MnCr2GeSe6 (R3), neutral Xe interstitial, 30-atom cell, from the pure elements by optPBE-vdW (remark: doubtful: it includes the strain energy of another functional's geometry) → defect formation energy 4.72 eV